[MACE-MPA-0 (machine-learned potential)] Ni₃Tl₂SeS (R3m): elastic constant C44 = 19.55 GPa, Poisson's ratio (Hill average) = 0.273, longitudinal speed of sound in a polycrystal = 2.518 km/s, transverse speed of sound in a polycrystal = 1.407 km/s, elastic Debye temperature = 175.1 K
[PET-OMat-S (machine-learned potential)] LaCo₂Ga₂ intermetallic (P4/nmm): elastic constant C44 = 24.10 GPa, Poisson's ratio (Hill average) = 0.392, longitudinal speed of sound in a polycrystal = 4.165 km/s, transverse speed of sound in a polycrystal = 1.756 km/s, elastic Debye temperature = 228.2 K
[PET-OMAD-S (machine-learned potential)] Ca₄NiS₆ (calcium nickel sulfide) (R3̄c): elastic constant C44 = 24.20 GPa, Poisson's ratio (Hill average) = 0.282, longitudinal speed of sound in a polycrystal = 5.239 km/s, transverse speed of sound in a polycrystal = 2.886 km/s, elastic Debye temperature = 352.3 K
[SevenNet-l3i5 (machine-learned potential)] Cd₆Au intermetallic (R3̄), on the lattice of Cd6Cu: elastic constant C44 = 6.74 GPa, Poisson's ratio (Hill average) = 0.424, longitudinal speed of sound in a polycrystal = 2.849 km/s, transverse speed of sound in a polycrystal = 1.036 km/s, elastic Debye temperature = 127.7 K
[MACE-MPA-0 (machine-learned potential)] NbGe2O6 (P-31m): elastic constant C44 = 126.9 GPa, Poisson's ratio (Hill average) = 0.274, longitudinal speed of sound in a polycrystal = 7.441 km/s, transverse speed of sound in a polycrystal = 4.151 km/s, elastic Debye temperature = 625.1 K
[EAM (force field)] Ti₅WCo₄ intermetallic (P4/mmm): elastic constant C44 = 90.44 GPa, Poisson's ratio (Hill average) = 0.352, longitudinal speed of sound in a polycrystal = 5.268 km/s, transverse speed of sound in a polycrystal = 2.520 km/s, elastic Debye temperature = 343.8 K
[GAM] Hg₃STe₂ (P3m1): elastic constant C44 = 9.86 GPa, Poisson's ratio (Hill average) = 0.355, longitudinal speed of sound in a polycrystal = 2.472 km/s, transverse speed of sound in a polycrystal = 1.173 km/s, elastic Debye temperature = 119.3 K
[SevenNet-0 (machine-learned potential)] BAl₂Sb₂As (P3m1): elastic constant C44 = 15.67 GPa, Poisson's ratio (Hill average) = 0.363, Vickers hardness (empirical estimate) = 2.777 GPa, longitudinal speed of sound in a polycrystal = 4.361 km/s, transverse speed of sound in a polycrystal = 2.023 km/s, elastic Debye temperature = 236.5 K